We ran HISS on MgIn2GeN4 [I-42m] and found that its calculated Eg is 2.86 eV.